First-principles data

[ωB97M-V/SMD//B3LYP-D4] rupture of the B–O bond of B(OH)2-OSi(OH)3 (a molecular model of borosilicate glass) by the HF2⁻ anion in water, 4 additional explicit water molecules, 1 M etchant, associative mechanism (remark: this method missed its lab check): electronic energy of the reactant complex relative to the separated reactants = -59.9 kJ/mol, electronic energy of the first transition state relative to the separated reactants (B-F forms and H transfer) = -37.8 kJ/mol, electronic energy of the intermediate relative to the separated reactants (adduct) = -68.2 kJ/mol, electronic energy of the second transition state relative to the separated reactants (B-O breaks and H transfer) = -39.6 kJ/mol, electronic energy of the product complex relative to the separated reactants = -55.3 kJ/mol
[ωB97M-V/SMD//B3LYP-D4] Si–H bond-breaking reaction of SiH(OH)2-H with HF in water, 3 additional explicit water molecules, 1 M etchant, associative mechanism (remark: this method missed its lab check): electronic energy of the reactant complex relative to the separated reactants = -32.6 kJ/mol, electronic energy of the first transition state relative to the separated reactants (Si-F forms and 2 H transfers) = -0.4 kJ/mol, electronic energy of the intermediate relative to the separated reactants (adduct) = -13.1 kJ/mol, electronic energy of the second transition state relative to the separated reactants (Si-H breaks and H transfer) = 14.6 kJ/mol, electronic energy of the product complex relative to the separated reactants = -121.7 kJ/mol